W2CTa in R-3m, Bi dopant on a Ta site (BiTa), 1-in-7 replacement by r2SCAN+SOC => density of states within about 0.4 eV of the Fermi level 0.504 states/eV per atom
ordered GaAs0.2Sb0.8 in R3m, Te dopant on a Sb site (TeSb) (site 1 of 4), 6.25% Te doping by r²SCAN => density of states within about 0.4 eV of the Fermi level 0.089 states/eV per atom